Relaxed structures from a DFT study of the gas-phase protolysis Rh(EtCp)(cod) + HCl → Rh(cod)Cl + EtCpH; EtCpH: 1-ethylcyclopentadiene, cod: 1,5-cyclooctadiene

They can include metastable forms and fragments. Learned potentials proposed many of the starting structures.

The reactants' complex (15 C, 1 Cl, 22 H and 1 Rh atoms, singlet), relaxed in ωB97X-D3(BJ):
39
pbc="F F F"
Rh 0.262 0.368 0.4
C -0.586 -3.395 1.423
H -0.623 -4.449 1.108
H -0.953 -3.347 2.46
H -1.285 -2.822 0.794
C 0.832 -2.841 1.312
H 1.22 -2.991 0.29
H 1.505 -3.415 1.973
C 0.955 -1.383 1.667
C 2.093 -0.551 1.356
H 2.973 -0.874 0.798
C 1.892 0.729 1.931
H 2.584 1.57 1.901
C 0.591 0.719 2.535
H 0.131 1.554 3.063
C 0.048 -0.605 2.432
H -0.906 -0.936 2.837
C 0.531 0.121 -1.692
H 1.508 -0.336 -1.889
C -0.477 -0.752 -1.213
H -0.184 -1.8 -1.079
C -1.969 -0.544 -1.402
H -2.486 -1.271 -0.754
H -2.269 -0.787 -2.439
C -2.407 0.873 -1.011
H -3.449 0.857 -0.655
H -2.403 1.541 -1.887
C -1.508 1.455 0.076
H -1.988 1.611 1.049
C -0.386 2.273 -0.219
H -0.097 3.01 0.539
C 0.042 2.621 -1.634
H 0.997 3.164 -1.574
H -0.68 3.326 -2.088
C 0.224 1.373 -2.514
H -0.672 1.189 -3.128
H 1.046 1.543 -3.226
Cl 3.515 1.821 -1.003
H 2.378 1.383 -0.536
